Calculated properties

- C6H18N8O6S2 (P-1), -3.6% biaxial strain in the (001) plane, other dimensions held: rVV10 CBM effective mass 2.21 m0